Calculated properties

Compound & Case & Method & Remark & Result \\
\hline
amorphous SiO$_2$ slab terminated with OH at an areal density of 4.1 nm⁻² & etch step (*O)SiCl3 + HCl(g) + H2O(g) → *OH + H2O(g) + SiCl4(g) (HCl breaking the last Si-O back bond, with H2O as the proton's relay; once the site has reacted with 2 HCl), at the silicon atom that originally has one 1.61 Å Si-O bond and 2.01, 2.03 and 2.04 Å Si-Cl bonds, losing the 1.61 Å bond, 1.45 nm² per cell & r2SCAN+rVV10 & a proton is already shared or passed in the adsorbed state; one patch of a glass that a learned potential made; one site of one small amorphous model; the surface is metastable, as it has a lower form & zero-point correction to the activation barrier (from the adsorbed state) 0.05 eV; zero-point correction to the co-adsorption energy of both molecules before reaction 0.19 eV \\
Si & scandium in an interstitial position, charge 0, spin 3/2, about Td symmetry, nucleus: Si with 4 Si at 2.34 to 2.35 Å, 4.54 Å from the atom with the most spin, mean of 12 alike & hybrid DFT (HSE06) & the ground state is unsure; sensitive to the k-mesh; the isotropic part lacks core polarization & isotropic ²⁹Si hyperfine coupling a -8.04 MHz; axial ²⁹Si hyperfine coupling b (A∥ = a + 2b) -0.05 MHz \\
CH$_3$C(CH$_2$)CH$_3$ on N-terminated ε-TaN(10$\bar{1}$1) & - & detailed balance with unit sticking on r2SCAN+rVV10//rev-vdW-DF2 & the same calculation in rev-vdW-DF2 missed its lab check on binding energies & log10 of the desorption rate constant in s⁻¹ (200 °C) -5.2; log10 of the desorption rate constant in s⁻¹ (300 °C) -1.2; log10 of the desorption rate constant in s⁻¹ (400 °C) 1.7 \\
model 3 of the polar SiO$_2$/4H-SiC interfaces & O atom (bonded to 2 Si at 1.57 to 1.58 Å with an angle of 156°; 3.8 Å from the defect's centre; 2.8 Å into the amorphous SiO2 from the interface at the Si face (0001) of 4H-SiC) at a Si dangling bond (backed by three C) with added F (charge 0; 0.1 Å into the amorphous SiO2 from the interface at the Si face (0001) of 4H-SiC) in a stack & r2SCAN ΔSCF on HSE06 geometries & atoms' shifts narrowly missed their lab check; one small model of the interface & core-level O 1s binding-energy shift (relative to the mean line inside the amorphous SiO2 without the defect) -0.52 eV \\
the reaction CH3C(C)O* → CH2C(C)O* + H* on Mo(110) & - & rev-vdW-DF2 & - & C-H distance in the transition state (breaking bond) 1.51 Å; magnitude of the transition state's imaginary frequency (rigid slab) 896 cm-1; net Bader charge on the adsorbate in the transition state -1.67 e; zero-point correction to the forward barrier -0.15 eV \\
Ru(0001)-(2×2)-O (0.25 ML, hcp sites) & bis(ethylcyclopentadienyl)ruthenium adsorbed, 1.01 nm² surface unit cell & transition-state theory on r2SCAN+rVV10 & not checked against measurements; crowded by its periodic images & Arrhenius activation energy of molecular desorption (250 °C) 1.44 eV; log10 of the prefactor of molecular desorption in s⁻¹ (250 °C) 17.9; log10 of the rate constant of molecular desorption in s⁻¹ (150 °C) 0.7; log10 of the rate constant of molecular desorption in s⁻¹ (250 °C) 4.0; log10 of the rate constant of molecular desorption in s⁻¹ (350 °C) 6.2; log10 of the rate constant of molecular desorption in s⁻¹ (450 °C) 7.8 \\
Pb-doped monoclinic ZrO$_2$ (P21/c) with Pb on 6.25% of cation sites and charge-compensating vacancies on 3.12% of O sites & cell and ions relaxed to zero stress, single Zr$_{30}$Pb$_2$O$_{62}$ SQS cell & r2SCAN+rVV10 & - & mean Bader charge of Pb 1.35 e; mean Bader charge of Zr 2.67 e; mean Bader charge of O -1.34 e \\
gas-phase ion-pair formation e⁻ + Ir(Me-amd)(CO) → Ir(CO)⁺ + Me-amd⁻ + e⁻ & Me-amd: N,N'-dimethylacetamidinato & B2GP-PLYP-D3(BJ)//ωB97X-D3(BJ) & not checked against measurements & thermochemical threshold energy at 0 K 10.75 eV \\
cyclo[CH$_2$CH$_2$CHCHCH]* dissociation to CpH* and H* over Al/Sc-terminated Al$_3$Sc(111) & - & RPBE//rev-vdW-DF2 & - & activation barrier from the adsorbed reactant 0.64 eV \\
clean, flat fcc Cu(210) surface & primitive 2D unit cell of the surface & DFT (r2SCAN) & - & relaxation of the top interlayer spacing (negative if it contracts) -15.5 % \\
dissociation of CoOI into CoO and I in the gas phase & - & B2GP-PLYP-D3(BJ)//ωB97X-D3(BJ) & not checked against measurements; spin-contaminated & bond dissociation energy at 0 K 3.52 eV \\
dissociative electron attachment to gas-phase Mo(CF$_3$)Cl$_5$ forming CF$_3$⁻ and MoCl$_5$ & - & r2SCAN-D4//ωB97X-D3(BJ) & not checked against measurements & thermochemical threshold energy at 0 K -0.99 eV \\